DFT results

| formula | system | functional | kinetic energy of the fluorine atom's motion normal to the surface at 6.61 fs into the trajectory [eV] | kinetic energy of the fluorine atom's motion normal to the surface at 14.26 fs into the trajectory [eV] | kinetic energy of the fluorine atom's motion normal to the surface at 23.14 fs into the trajectory [eV] | kinetic energy of the fluorine atom's motion normal to the surface at 33.64 fs into the trajectory [eV] | kinetic energy of the fluorine atom's motion normal to the surface at 45.64 fs into the trajectory [eV] | kinetic energy of the fluorine atom's motion normal to the surface at 60.64 fs into the trajectory [eV] |
|---|---|---|---|---|---|---|---|---|
| Si(110), with one H on each top Si atom, then modified (H replaced by F: 0.8 per nm²) | recoil ejection of F from the surface, kick along the outward normal to the F atom, which has 1 F-Si bond to the surface and is outermost, 1.25 nm² cell at 0 K, one trajectory after a recoil of 7.016 eV | r²SCAN molecular dynamics | 5.66 | 3.89 | 2.58 | 1.71 | 1.23 | 0.95 |